Simulation summary

RuLa3 [Pnma], Zr at the La position (site 1 of 2), 8.33% Zr / HISS / density of states within about 0.4 eV of the Fermi level: 0.841 states/eV per atom